Computed values

gas-phase reaction CrO2H2 → CrO2H + H; CCSD(T)//PBE0-D3(BJ) (remark: not checked against measurements; a large T1 diagnostic; the program warned about an electronic state); bond dissociation enthalpy at 298 K: 233.1 kJ/mol
gas-phase reaction NbF5(thf) → NbF5 + THF, thf: tetrahydrofuran; CCSD(T)//PBE0-D3(BJ) (remark: not checked against measurements); bond dissociation enthalpy at 298 K: 119.7 kJ/mol
the gas-phase reaction SiH3F → SiH2F + H; ωB97M-V//PBE0-D3(BJ); bond dissociation enthalpy at 298 K: 395.2 kJ/mol; Gibbs energy of reaction at 298 K and 1 bar: 358 kJ/mol; Gibbs energy of reaction at 500 K and 1 bar: 331 kJ/mol; Gibbs energy of reaction at 700 K and 1 bar: 304 kJ/mol
gas-phase reaction IrCl3 → IrCl2 + Cl; CCSD(T)//PBE0-D3(BJ) (remark: not checked against measurements; spin-orbit coupling is treated only roughly; the program warned about an electronic state); bond dissociation enthalpy at 298 K: 211.8 kJ/mol